Calculated properties

* beryllium monosulfide in P42/mnm: HSE06 computed minimum vertical gap between the valence and conduction bands 4.94 eV, density 2.28 g/cc, formation energy with respect to competing phases 58 meV atom⁻¹; vs measured: BeS (ZnS type, F-43m): density = 2.36 g/cm³
* ScAs2P3 in P21/m, gap: G0W0, wavelength: 1064, thickness: 500: r2SCAN computed Kane parameter Ep for the transition across the lowest direct bandgap 0.22 eV
* LiSrBi2I in P4/nmm: r2SCAN α_sol (flat surface) 35 %, plasmonic FOM (−Re ε/Im ε) at 633 nm 3.31, spectral reflectance at 633 nm 68 %, luminous transmittance in daylight (10 nm film) 81 %
* Ga4SeS3 in P3m1: HSE06 computed VBM–CBM gap 2.22 eV
* niobium oxydiiodide in C2: r2SCAN+rVV10, at 0 K, by one route spontaneous polarisation 16.3 μC/cm2
* KBeB3N4 in P-6m2, temperature: 300: Boltzmann equation in PET-MAD, on a structure that the potential relaxed and DFT didn't proportion of lattice thermal conductivity due to interband phonon tunnelling at room temperature (Boltzmann transport, machine-learned interatomic potential) 1 %, proportion of heat-carrying phonon scattering due to 4-phonon interactions at room temperature (Peierls-Boltzmann equation, machine-learning force field) 14 %, MFP below which phonons contribute 50% of κ_lat at room temperature (ML potential, BTE) 16.3 nm
* Ti3Te4 in P63/m: r2SCAN+rVV10 net spin moment 0.07 μB/atom
* TiNb2 in P-3m1: anisotropic Eliashberg theory in r2SCAN superconducting transition temperature from anisotropic Eliashberg theory with the r2SCAN functional 17.5 K; vs measured: TiNb2 (Im-3m): superconducting temperature = 9.3 K
* CaFeO3 in Pnma: r2SCAN+U net spin moment 0.80 μB/atom
* Tl2MnVI6 in R-3: r2SCAN+U net spin moment 0.80 μB/atom
* Hg3Sb2F12 in C2: r2SCAN+D4 atomic volume 18.3 Å³/atom
* Hg5O in R-3m: a learned potential, harmonic, on a structure that the potential relaxed and DFT didn't lowest Γ-point optical phonon frequency from a machine-learned potential (negative if imaginary) -10 cm^-1, ML-potential frequency of the top Gamma-point phonon excluding the LO shift 270 cm^-1, minimum phonon frequency over cell-doubling q-points with a machine-learned interatomic potential (negative values denote imaginary frequencies) -6 cm^-1, wavenumber of the largest imaginary mode from a machine-learned force field (written as negative, 0 if absent) -10 cm^-1, upper limit of the phonon spectrum predicted by an ML potential 296 cm^-1
* Li3Hg in Fm-3m: r2SCAN density 5.35 g/cc, formation energy with respect to competing phases -7 meV atom⁻¹, energy of cohesion 1.58 eV atom⁻¹, D(EF) 0.39 per eV per atom
* CsPb3Sn2 in P-3m1: r2SCAN+rVV10 hyperbolic bandwidth 0.53 eV, chroma C* 1, L* value 84, redness (a*) -1, CIE b* -1, smallest eigenvalue of the plasma frequency tensor 0.86 eV
* Ba2ZrTiO6 in Fm-3m: r2SCAN density 6.16 g/cc, formation energy with respect to competing phases 1 meV atom⁻¹, energy of cohesion 6.65 eV atom⁻¹
* LiPd in Cmmm: r2SCAN formation energy -0.39 eV atom⁻¹